Simulation summary

crystal; system; functional; remark; thermochemical threshold Eth(0 K) [eV]
gas-phase dissociative electron attachment e⁻ + InMe(OSiMe3) → In(OSiMe3) + CH3⁻; -; B2GP-PLYP-D3(BJ)//ωB97X-D3(BJ); not checked against measurements; 0.50
the gas-phase dissociative ionization e⁻ + SnCp → Sn + Cp⁺ + 2 e⁻; -; CCSD(T)//ωB97X-D3(BJ); "not checked against measurements; an atom's spin-orbit lowering may be too small"; 10.78
the gas-phase ion-pair formation e⁻ + C2F5I → C2F5⁺ + I⁻ + e⁻; parent molecule: pentafluoroiodoethane; CCSD(T)//ωB97X-D3(BJ); not checked against measurements; 8.53
the gas-phase dissociative ionization e⁻ + SiH2(PMe3) → SiH2⁺ + PMe3 + 2 e⁻; -; r2SCAN-D4//ωB97X-D3(BJ); not checked against measurements; 10.80